Al2TaN3O (Immm, No. 71) / HSE (remark: without LO-TO splitting) / highest-frequency Γ mode without LO–TO splitting 1051 cm^-1
Pd3Ni3Cd2 (Pmmm) / GGA-PBEsol (remark: without LO-TO splitting) / highest-frequency Γ mode without LO–TO splitting 231 cm^-1
C16H6S6 (C2/c, No. 15), pressure: 1.5 GPa / rVV10 (remark: without LO-TO splitting) / highest-frequency Γ mode without LO–TO splitting 3173 cm^-1
TlRhSe2 (R-3m, No. 166) / PET-OMat-S (machine-learned potential) (remark: without LO-TO splitting) / highest-frequency Γ mode without LO–TO splitting 212 cm^-1
Cs5HF4 (C2/m) / PET-MAD-S 1.6 (machine-learned potential) (remark: without LO-TO splitting) / highest-frequency Γ mode without LO–TO splitting 594 cm^-1
Bi3SbSTe5 (R3m, No. 160) / PET-OMat-S+D3(BJ) (machine-learned potential) (remark: without LO-TO splitting) / highest-frequency Γ mode without LO–TO splitting 205 cm^-1
VWTa2C4 (R-3m, No. 166) / MACE-MPA-0 (machine-learned potential) (remark: without LO-TO splitting) / highest-frequency Γ mode without LO–TO splitting 636 cm^-1
CTe2 (Cmce, No. 64) / LDA (remark: doubtful: it relaxed to a cell whose proportions differ from the given one's by over 8%; without LO-TO splitting) / highest-frequency Γ mode without LO–TO splitting 1004 cm^-1